{"compound": "La2NiRuO6 (lanthanum nickel ruthenium oxide)", "space_group": "P2_1/c, #14", "method": "r2SCAN+U", "hole effective mass at 14° from the c axis [m_e]": 2.0, "hole effective mass at 14° from the normal to the bc plane [m_e]": 5.3, "m*h,b [m_e]": 7.4}
{"compound": "BaCaAu2Ge2", "space_group": "P-3m1", "method": "r²SCAN", "nearest-neighbour bond length d(Au–Ge) [Å]": 2.66, "nearest-neighbour bond length d(Ca–Au) [Å]": 3.06, "nearest-neighbour bond length d(Ba–Ge) [Å]": 3.54}
{"compound": "Ti-Mn-Cu compound Ti5Mn4Cu", "space_group": "P4/mmm, #123", "method": "r²SCAN", "density [g cm⁻³]": 6.32}
{"compound": "Mn2HfTaO8 (manganese hafnium tantalum oxide)", "space_group": "Cmmm, #65", "method": "r2SCAN+U", "avg. Bader vol. (Mn) [Å³]": 7.4, "avg. Bader vol. (Hf) [Å³]": 9.8, "avg. Bader vol. (Ta) [Å³]": 8.9, "avg. Bader vol. (O) [Å³]": 12.4}